[RPA (GPAW, k points: 12)] atomic oxygen on the Ti monolayer supported on Ir/Pt(111) at a strain of +0.6%: O adsorption energy at 1/4 ML = -6.23 eV
[r2SCAN (our DFT code, free layers: 2, k points: 12, layers: 4)] atomic oxygen on a Cu monolayer on Rh/Cu(111) at a strain of +2.7%: O adsorption energy at 1/4 ML = -2.11 eV, O adsorption energy from 1/4 to 1/2 ML = -0.67 eV
[RPA (GPAW)] O/Re(0001) system at an applied strain of +2%: O adsorption energy at 1/4 ML = -3.93 eV, O adsorption energy from 1/4 to 1/2 ML = -3.92 eV
[the mean of r2SCAN and BEEF-vdW] O/Os(0001) system at an applied strain of -1%: O adsorption energy at 1/4 ML = -2.47 eV, upright O vibration at 1/4 ML = 513 cm⁻¹, energy of swapping the top two layers under oxygen = 0.00 eV/atom
[HSE06 (VASP)] O/Ag(111) system at an applied strain of +0.5%: O adsorption energy at 1/4 ML = 0.20 eV, change in work function at 1/4 ML = 1.41 eV
[the mean of r2SCAN and BEEF-vdW] O/Nb(110) system at an applied strain of +1.5%: O adsorption energy at 1/4 ML = -4.90 eV, O adsorption energy from 1/4 to 1/2 ML = -4.64 eV, O adsorption energy from 1/2 to 1 ML = -3.95 eV, change in work function at 1/4 ML = -0.10 eV, upright O vibration at 1/4 ML = 461 cm⁻¹, energy of swapping the top two layers under oxygen = 0.00 eV/atom
[BEEF-vdW (VASP, free layers: 2, k points: 18, layers: 4)] oxygen chemisorbed on a one-atom-thick platinum overlayer on the (111) face of palladium at +5 percent strain: O adsorption energy at 1/4 ML = -1.47 eV, change in work function at 1/4 ML = 0.11 eV
[the mean of r2SCAN and BEEF-vdW] oxygen on a monolayer of Pd on Rh(111) at +1% strain: O adsorption energy at 1/4 ML = -1.02 eV, energy of swapping the top two layers under oxygen = -0.14 eV/atom
[r2SCAN (VASP, four layers)] oxygen chemisorbed on a one-atom-thick technetium overlayer on the (111) face of iridium at +4 percent strain: O adsorption energy at 1/4 ML = -4.17 eV, O adsorption energy from 1/4 to 1/2 ML = -3.81 eV
[HSE06 (our DFT code)] oxygen on a monolayer of Os on Rh on Os(0001) at +4% strain: O adsorption energy at 1/4 ML = -3.38 eV, change in work function at 1/4 ML = -0.06 eV
[r2SCAN (VASP, four layers)] O/Rh(111) adsorption system: O adsorption energy at 1/4 ML = -2.08 eV, O adsorption energy from 1/4 to 1/2 ML = -1.71 eV
[HSE06 (VASP, free layers: 2, k points: 12, layers: 4)] O/Pt(111) system at an applied strain of -1%: O adsorption energy at 1/4 ML = -0.99 eV, change in work function at 1/4 ML = 0.23 eV
[HSE06 (our DFT code, free layers: 2, k points: 16, layers: 4)] atomic oxygen on the Rh monolayer supported on Ru/Os(0001) at a strain of +3%: O adsorption energy at 1/4 ML = -2.09 eV, change in work function at 1/4 ML = 0.52 eV
[PET-MAD (a learned potential)] atomic oxygen on a Pt monolayer on Ir/Pt(111) at a strain of +2.5%: O adsorption energy at 1/4 ML = -2.22 eV, O adsorption energy from 1/4 to 1/2 ML = -1.67 eV, O adsorption energy from 1/2 to 1 ML = -0.79 eV, upright O vibration at 1/4 ML = 424 cm⁻¹
[the mean of r2SCAN and BEEF-vdW] oxygen chemisorbed on a one-atom-thick nickel overlayer on the (111) face of copper at +3 percent strain: O adsorption energy at 1/4 ML = -2.74 eV, O adsorption energy from 1/4 to 1/2 ML = -2.01 eV, O adsorption energy from 1/2 to 1 ML = -0.62 eV, change in work function at 1/4 ML = 0.71 eV, upright O vibration at 1/4 ML = 433 cm⁻¹, energy of swapping the top two layers under oxygen = 0.36 eV/atom
[BEEF-vdW (Quantum ESPRESSO, free layers: 2, k points: 12, layers: 4)] oxygen chemisorbed on a one-atom-thick rhenium overlayer on the (111) face of platinum at +3 percent strain: O adsorption energy at 1/4 ML = -3.80 eV, O adsorption energy from 1/4 to 1/2 ML = -3.56 eV
[the mean of r2SCAN and BEEF-vdW] oxygen chemisorbed on a one-atom-thick rhodium overlayer on the (111) face of iridium at -2.5 percent strain: O adsorption energy at 1/4 ML = -1.93 eV, upright O vibration at 1/4 ML = 501 cm⁻¹, energy of swapping the top two layers under oxygen = 0.15 eV/atom
[HSE06 (our DFT code, free layers: 2, k points: 12, layers: 4)] oxygen chemisorbed on a one-atom-thick technetium overlayer on the (0001) face of rhenium at -2 percent strain: O adsorption energy at 1/4 ML = -3.64 eV, O adsorption energy from 1/4 to 1/2 ML = -3.23 eV, change in work function at 1/4 ML = 0.41 eV
[BEEF-vdW (VASP, free layers: 3, k points: 12, layers: 6, spin orbit: False)] oxygen on a monolayer of Pt on Au(111) at +2% strain: O adsorption energy at 1/4 ML = -1.51 eV, upright O vibration at 1/4 ML = 316 cm⁻¹
[RPA (VASP)] oxygen chemisorbed on a one-atom-thick cobalt overlayer on the (111) face of nickel at +3 percent strain: O adsorption energy at 1/4 ML = -2.63 eV, O adsorption energy from 1/4 to 1/2 ML = -1.67 eV
[the mean of r2SCAN and BEEF-vdW] O/Tc(0001) system at an applied strain of +6.5%: O adsorption energy at 1/4 ML = -4.03 eV, energy of swapping the top two layers under oxygen = 0.00 eV/atom
[r2SCAN (VASP, free layers: 2, k points: 12, layers: 4)] oxygen on a monolayer of Os on Pt on Os(0001) at +3% strain: O adsorption energy at 1/4 ML = -3.28 eV, change in work function at 1/4 ML = -0.23 eV
[r2SCAN (VASP, free layers: 3, k points: 16, layers: 7)] O/Zn(1 ML)/Re(0001): O adsorption energy at 1/4 ML = -2.22 eV, change in work function at 1/4 ML = 0.49 eV
[HSE06 (our DFT code, cutoff ev: 500, k points: 12, vacuum ang: 18)] oxygen on a monolayer of Tc on Ir on Re(0001) at +6% strain: O adsorption energy at 1/4 ML = -3.81 eV, change in work function at 1/4 ML = 0.21 eV
[r2SCAN (our DFT code, free layers: 2, k points: 12, layers: 4)] atomic oxygen on a Mo monolayer on W/Mo(110) at a strain of +2%: O adsorption energy at 1/4 ML = -4.50 eV, O adsorption energy from 1/4 to 1/2 ML = -4.25 eV
[r2SCAN (VASP)] O/Au(111) system at an applied strain of -2%: O adsorption energy at 1/4 ML = 0.33 eV, change in work function at 1/4 ML = 0.67 eV
[BEEF-vdW (VASP)] oxygen on Ni(111) at +1.5% strain: O adsorption energy at 1/4 ML = -2.23 eV, change in work function at 1/4 ML = 0.80 eV
[r2SCAN (our DFT code, free layers: 2, k points: 12, layers: 4)] oxygen chemisorbed on a one-atom-thick titanium overlayer on the (0001) face of rhenium at +3 percent strain: O adsorption energy at 1/4 ML = -6.85 eV